Calculated properties

diamond-cubic germanium (Fd-3m, no. 227), complex of a substitutional Sn atom and a F interstitial defect, at the measured lattice, charge +1, atom: Sn with 1 F at 2.08 Å and 3 Ge at 2.55 to 2.57 Å, part of the defect | r²SCAN ΔSCF (remark: such values missed their lab check, which had only other elements; one k-point can split like atoms by about 0.3 eV) | Sn 3d core-level binding energy shift relative to substitutional Sn on the Ge site in charge state 0: 0.81 eV | initial-state contribution to the Sn 3d core-level shift relative to substitutional Sn on the Ge site in charge state 0: 0.70 eV | Sn 3d XPS shift due to final-state effects (referenced to tin substituting for germanium in the 0 charge state): 0.11 eV
wurtzite aluminium nitride (P63mc, no. 186), complex of Hf replacing Al and a N vacancy defect, charge -1, spin 1/2, about C1 symmetry, nucleus: Al with 4 N at 1.87 to 1.90 Å, 3.32 Å from the atom with the most spin | HSE06 | ²⁷Al C_Q: 1.85 MHz | asymmetry parameter η: 0.57 | local spin population from Voronoi analysis: 0.002 electrons | net s-electron spin within the atom's projector augmented-wave sphere: 0.001 electrons | p-orbital spin population in the atom's PAW sphere: 0.001 electrons
alpha-quartz silicon(IV) oxide, complex of C replacing Si and a Li interstitial defect, global-minimum configuration found for each charge state | r2SCAN (remark: not checked against measurements) | Ω_rel at q = 0: 2.1 Å3
sapphire (aluminum(III) oxide), Cr replacing Al, q = -1, S = 4/2, without phonon–carrier scattering, n_def = 1×10²⁰ cm⁻³ | r²SCAN + T-matrix and Boltzmann transport (remark: this method missed its lab check on dopants that give free carriers; leaves out scattering by the defect's spin or reorientation) | average inverse relaxation time for phonon-defect scattering at 2 THz (mass term only): 0.066 ns⁻¹ | average inverse relaxation time for phonon-defect scattering at 3 THz (mass term only): 0.40 ns⁻¹ | average inverse relaxation time for phonon-defect scattering at 4 THz (mass term only): 1.7 ns⁻¹ | average inverse relaxation time for phonon-defect scattering at 6 THz (mass term only): 25 ns⁻¹ | average inverse relaxation time for phonon-defect scattering at 8 THz (mass term only): 63 ns⁻¹ | average inverse relaxation time for phonon-defect scattering at 12 THz (mass term only): 31 ns⁻¹
rearranged form of amorphous Si3N4 with NH2 and NH, then modified (added HCl: 3.4 per nm²), recoil ejection of NH3 from the surface, kick along the outward normal to the group NH3 as a whole, which has 1 N-Si bond to the surface and whose N lies 2.00 Å below the highest atom, 1.16 nm² cell at 0 K | PBEsol on r²SCAN geometries (remark: not checked against measurements; a learned potential made the glass) | unrelaxed removal energy of neutral NH3 (all atoms fixed): 3.62 eV
β-Ga2O3 (C2/m) with Bi on 1.67% of the Ga sites (6.3×10²⁰ cm⁻³), periodic array of neutral dopants, site beside 6 O, at the undoped r2SCAN lattice, no spin-orbit coupling | TASK on r²SCAN geometries (remark: not checked against measurements) | conduction electron group velocity as a fraction of the undoped band's at the filling level for one electron per dopant atom, corrected for folding by the dopant superlattice: 0.97 | unfolded CB spectral weight at E_F assuming 1 e⁻ per dopant: 93 % | Bi character of the conduction band at the Fermi level corresponding to one electron per dopant: 0.7 % | CB weight on replaced host atom (undoped, at E_F for n = N_dopant): 0.9 %
antipolar orthorhombic (Pbca) HfO2 with Ti on 12.5% of the cation sites, clamped to the polar phase's (001) plane at 0% biaxial strain, in its own lowest orientation, one quasi-random Hf28Ti4O64 cell | r²SCAN+rVV10 (remark: not checked against measurements) | pseudocubic short-axis length: 4.978 Å | median of the three pseudocubic lattice parameters: 5.002 Å | max(a_pc, b_pc, c_pc): 5.212 Å
amorphous GeSe2, reaction Se-Se + CH3OH → Se-OCH3 + H-Se of one molecule with one Se-Se bond, at one 2.38 Å bond picked for a low transition state, with the attacked Se bonded to 1 Ge and 1 Se, and the leaving Se to 1 Ge and 1 Se at an angle of 96° to the bond | r²SCAN+rVV10 (remark: a learned potential made the glass; counted from a lower form of the glass) | zero-point contribution to the precursor-state energy (referenced to the gas-phase molecule and pristine glass): 0.04 eV | ΔZPE of reaction (vs. free molecule + bare glass): -0.06 eV
reaction Ru(C2H5)Cp(CO)2* → RuCp(CO)2* + C2H5* on Ru(0001) precovered with 7.5 CO per nm², cell cross-section 1.59 nm^2 | harmonic transition-state theory on RPBE//rev-vdW-DF2 (remark: may be too fast, as any rise to the separated fragments isn't counted; the reactant is unbound in this method, so this means little) | log10 k_f(200 °C) in s⁻¹: 4.8 | log10 k_f(300 °C) in s⁻¹: 6.1 | log10 k_f(400 °C) in s⁻¹: 7.1
argutite (germanium(IV) oxide), complex of Ga replacing Ge and Si replacing Ge, charge +1, spin 1, about Cs symmetry, nucleus: Ge with 6 O at 1.82 to 1.98 Å, 1.98 Å from the atom with the most spin | r²SCAN on HSE06 geometries | C_Q(⁷³Ge): 17.5 MHz | local spin population from Voronoi analysis: -0.009 electrons
amorphous InGaZnO_x (In/Ga/Zn molar ratio 2/1/2), hydroxyl's O at interstitial H (charge +1) | r²SCAN with a full core hole (remark: such values missed their lab check; a learned potential made the glass; some sites aren't minima in HSE06; some sites include a lasting rearrangement of the glass) | 1-standard-deviation spread in the center of gravity of the O K-edge absorption spectrum over 28 sites: 0.28 eV | center of gravity of the O K-edge absorption from 528 to 548 eV (mean of the 4 sites coordinated to 2 In, 1 eV broadening, energy scale calibrated to the measured ZnO peak): 539.19 eV | spectral centroid E_c of the O K-edge absorption over 528–548 eV at 1 eV broadening, calibrated using the measured ZnO peak and averaged over the 3 sites with 2 In + 1 Ga coordination: 539.78 eV | spectral centroid E_c of the O K-edge absorption over 528–548 eV at 1 eV broadening, calibrated using the measured ZnO peak and averaged over the 6 sites with 2 In + 1 Zn coordination: 539.34 eV | spectral centroid E_c of the O K-edge absorption over 528–548 eV at 1 eV broadening, calibrated using the measured ZnO peak and averaged over the 4 sites with 1 In + 1 Zn coordination: 539.42 eV | spectral centroid E_c of the O K-edge absorption over 528–548 eV at 1 eV broadening, calibrated using the measured ZnO peak and averaged over the 4 sites with 1 In + 2 Zn coordination: 539.23 eV
lone Pd adatom at a square-microfaceted A step on Ti(0001) | PBEsol (remark: the same calculation in r2SCAN+rVV10 missed its lab check on metal adatoms) | adsorption energy of the adatom attached to the step from the lower terrace, free-atom reference (negative = bound): -5.805 eV
one Pd adatom on a bare (010)-oriented NiSi surface (Pnma cell with its shortest axis along b) | transition-state theory on r²SCAN+rVV10 (remark: this method missed its lab check on barriers; a lower route may have been missed; probably depends on the cell's size; the thin slab distorts; the surface is metastable, as it has a lower form) | hopping rate per path in the easiest direction at 25 °C: 600 s⁻¹ | hopping rate per path in the easiest direction at 100 °C: 55000 s⁻¹ | hopping rate per path in the easiest direction at 250 °C: 9.4e+06 s⁻¹ | hopping rate per path in the easiest direction at 400 °C: 1.6e+08 s⁻¹
a-HfO2/a-InGaZnO4 interface with a nearby oxygen vacancy, 0.8 angstroms inside the InGaZnO4 (amorphous) from interface 1 | TASK (remark: one site in one model; one charge is only metastable; a nearby site is lower; a lower state of another sort isn't counted; includes a wider rearrangement of the stack; a lower structure may be missing; the same calculation in HSE06 missed its lab check) | trap energy E_T − E_V for the +2/+1 transition, with respect to the a-InGaZnO4 valence band: 3.77 eV
CH3O adsorbed on Ir(111) precovered with 9.7 O per nm², 1.03 nm² cell | optB88-vdW//rev-vdW-DF2 (remark: the same calculation in rev-vdW-DF2 missed its lab check on clean surfaces; the layer rearranges into a higher form than its reference, and a lower one may exist; the search may have missed a lower arrangement of the layer) | formation energy E_f with respect to gaseous CH4, H2O and H2: 1.54 eV | change in E_ads with respect to the pristine surface (positive = less strongly bound): 0.48 eV
rhombohedral BaTiO3 (R3m), Ni on Ba's site | r²SCAN with HSE06 band edges (remark: this method missed its lab check on levels) | ZPL energy for electron capture by the +1 charge state: 2.21 eV | E_rel (e⁻ capture at q = +1): 1.19 eV | mean phonon energy of the q → q − 1 electron-capture transition with q = +1: 67 meV | Huang–Rhys factor S (lower bound, electron capture, q = +1): 17.7 | classical barrier height E_b for radiationless electron capture at defect charge +1: 0.22 eV | emission linewidth at 300 K for electron capture by the +1 charge state: 0.72 eV
monoclinic zirconium(IV) oxide (P21/c, no. 14), H replacing O, three-coordinate oxygen site, defect charge -1 | r2SCAN (remark: sensitive to a small gap between the defect's levels) | H–Zr stretching force constant for the nearest Zr atom: 2.0 eV/Å² | H–Zr stretching force constant for the 2nd nearest Zr atom: 2.2 eV/Å² | spring constant for stretching between hydrogen and the 3rd closest zirconium atom: 0.8 eV/Å² | H–O stretching force constant for the nearest O atom: 1.5 eV/Å² | H–O stretching force constant for the 2nd nearest O atom: 0.9 eV/Å²
monoclinic HfO2 (P21/c), C on O's site next to Zr on Hf's site, charge +3, spin 1/2, on the O site with 3 Hf at a mean 2.08 Å, about C1 symmetry, nucleus: Hf with 6 O at 2.03 to 2.28 Å and 1 C at 2.45 Å, 2.45 Å from the atom with the most spin | HSE06 (remark: the isotropic part lacks core polarization) | ¹⁷⁷Hf HFC principal value A_ii (lowest in magnitude): 53.3 MHz | ¹⁷⁷Hf HFC principal value A_ii (second largest in magnitude): 53.6 MHz | largest-magnitude principal value of the ¹⁷⁷Hf hyperfine tensor: 73.9 MHz
GaN (hexagonal, P63mc) with 2.78% Zr occupancy on the Ga site (1.2×10²¹ cm⁻³), neutral dopants in a periodic supercell, undoped r2SCAN lattice parameters, without SOC | r2SCAN (remark: not checked against measurements) | change in VBM energy due to doping, with the host atom cores as reference: -0.072 eV | unfolded spectral weight of the valence band maximum: 92 % | Zr character of the VBM: 0.3 % | ΔE_CBM (doped minus undoped, host cores aligned): -0.009 eV | band-unfolding weight of the CBM state: 97 % | proportion of the CBM wavefunction residing on Zr: 0.5 %
InAs (F-43m) with Zr on 3.12% of the In sites (5.6×10²⁰ cm⁻³), periodic array of neutral dopants, at the undoped r2SCAN+rVV10 lattice, site symmetry 222, no spin-orbit coupling | TASK on r²SCAN geometries (remark: not checked against measurements; another form is close in energy, and other methods may prefer it; dopant states pin the Fermi level, so the carrier count is an estimate) | unfolded CB spectral weight at E_F assuming 1 e⁻ per dopant: 81 % | Zr character of the conduction band at the Fermi level corresponding to one electron per dopant: 4.8 % | CB weight on replaced host atom (undoped, at E_F for n = N_dopant): 1.8 %
H-containing amorphous SiOCN (11 at.% H, simulated as Si40O40N18C10H14), reaction Si-C + HCl → Si-Cl + H-C of one molecule with one Si-C bond, for one 1.98 Å Si–C bond selected for low transition-state energy, attacked Si coordinated by 3 O and 1 C, leaving C by 2 H and 2 Si, at 101°, 102° and 140° to the breaking bond | r²SCAN+rVV10 (remark: the glass is a bond-switching model; includes a lasting rearrangement of the glass) | zero-point contribution to the precursor-state energy (referenced to the gas-phase molecule and pristine glass): 0.05 eV | ΔZPE of reaction (vs. free molecule + bare glass): 0.16 eV
Si-N bond cleavage in Si(OH)F2-NHSiH3 (silicon nitride cluster model) by HO2⁻ in water, O-O bond of HO2⁻ retained, microsolvated by 3 extra waters, 1 mol/L etchant, associative route | ωB97M-V/SMD//B3LYP-D4 (remark: this method missed its lab check) | electronic energy of the pre-reaction complex with respect to the separated reactants: -92.2 kJ mol⁻¹ | relative electronic energy of TS1 (Si–O bond forming, separated reactants = 0): -46.8 kJ mol⁻¹ | electronic energy of intermediate 1 (adduct) referenced to the infinitely separated reactants: -113.4 kJ mol⁻¹ | TS2 electronic energy (H transfer, vs. free reactants): -59.8 kJ mol⁻¹ | electronic energy change on forming the second intermediate (an adduct) from the isolated reactants: -67.5 kJ mol⁻¹ | TS3 electronic energy (H transfer, vs. free reactants): -44.4 kJ mol⁻¹
bare Al(111) surface, Ga atom (in C4H10Ga; bonded to 2 C, and to 3 Al of the surface) of reacted GaEt3 (split into C4H10Ga (on Al) and C2H5 (on Al)), surface coverage 0.91 nm⁻² | r²SCAN on r²SCAN+rVV10 geometries (remark: other products may be lower) | Ga Bader charge (ground state): 0.24 e | final-state partial charge on Ga from Bader analysis, including the charge of the core hole: -0.06 e | extra electrons in the adsorbate's Bader volumes with the core hole relative to the ground state (overestimate of charge transfer): 1.23
adsorbed RuF4 on Al/Ru-terminated RuAl(110) | optB88-vdW//rev-vdW-DF2 (remark: the same calculation in rev-vdW-DF2 missed its lab check on binding energies; some starts fell apart, so it may be short-lived) | G_ads (harmonic), 10 Pa, 200 °C: -3.98 eV | G_ads (harmonic), 10 Pa, 300 °C: -3.68 eV | G_ads (harmonic), 10 Pa, 400 °C: -3.39 eV
second activated complex formed as H2SO4 splits the molybdenum–oxygen bond of MoO2(OH)-OMoO2OH (a cluster mimicking MoO3) in aqueous solution, 3 further explicit waters, etchant at 1 mol/L, its parts already together, a path on which the metal first binds the new group; at this point: H transfer | ωB97M-V/SMD//B3LYP-D4 | Wiberg bond order (WBO) of the molybdenum–oxygen bond to the leaving group: 0.24 | IAO charge on the central Mo atom: 1.86 e | leaving-oxygen IAO charge: -0.80 e
CH2OH(ads) → CHOH(ads) + H(ads) on the Rh(100) surface | harmonic transition-state theory on r²SCAN+rVV10//rev-vdW-DF2 (remark: the same calculation in rev-vdW-DF2 missed its lab check on barriers) | log10 k_f(200 °C) in s⁻¹: 12.0 | log10 k_f(300 °C) in s⁻¹: 12.2 | log10 k_f(400 °C) in s⁻¹: 12.4 | log10 of the reverse rate constant in s⁻¹ at 300 °C, per site at unit coverages: 7.0
zinc-blende GaAs (F-43m), Sn on As's site, charge 0, spin 1/2, about C1 symmetry, nucleus: Ga with 3 As at 2.45 to 2.46 Å and 1 Sn at 2.54 Å, 2.54 Å from the atom with the most spin | DD-PBE0 on HSE06 geometries (remark: probably depends on the cell's size; sensitive to the k-mesh; rough, as it's sensitive to the k-mesh; the isotropic part lacks core polarization) | A_iso(⁶⁹Ga): -32.4 MHz | b(⁶⁹Ga) (axial hf term, A∥ = a + 2b): -0.80 MHz
amorphous InGaZnO_x (In/Ga/Zn molar ratio 5/1/6), O atom (bonded to 2 In and 2 Zn; 2.93 Å from the defect) at an O vacancy holding two H (charge 0; as two H on metals; the missing O was bonded to 4 Zn; nearest metals Zn at 1.9 Å, Zn at 1.9 Å, Zn at 1.9 Å, Zn at 2.2 Å and Ga at 3.5 Å) | HSE06 on r²SCAN geometries (remark: such values missed their lab check; a learned potential made the glass) | ¹⁷O NMR quadrupolar coupling parameter C_Q: -1.81 MHz
bare GaN(10-10), C atom (bonded to 3 H and C; one of 2 alike) of intact adsorbed iPrOH, coverage 1.01 per nm² | r²SCAN ΔSCF on r²SCAN+rVV10 geometries (remark: its lab check passed, but had no case like this; at best metastable, as a reacted form is lower) | C 1s binding energy (referenced to the vacuum level of the adsorbate-free surface, calibrated to one measured line): 290.00 eV
product-side complex of the gas-phase protolysis RhF6 + CH3C(O)OH = Rh(CH3C(O)O)F5 + HF, quartet spin state | r²SCAN-D4//ωB97X-D3(BJ) (remark: not checked against measurements) | enthalpy at 298 K with respect to the infinitely separated reactants: -61.1 kJ mol⁻¹
β-gallium sesquioxide (C2/m, no. 12), complex of C replacing O and Cl replacing O, charge 0, spin 1/2, on the O site with 3 Ga at a mean 1.91 Å and the O site with 4 Ga at a mean 2.01 Å, about Cs symmetry, nucleus: Cl with 3 Ga at 2.21 to 2.49 Å, part of the defect, 2.92 Å from the atom with the most spin | PBEsol on HSE06 geometries (remark: this charge is never the stable one) | ³⁵Cl quadrupole coupling constant: -17.2 MHz | local spin population from Voronoi analysis: 0.013 electrons
Mo-doped Σ3 (112)[1-10] symmetric tilt grain boundary of fcc Cu, Γ = 1/0.63 atoms/nm² | r2SCAN (remark: not checked against measurements) | surface segregation energy from a substitutional site in bulk Cu, solute left at its as-cleaved site (negative if bound): 0.25 eV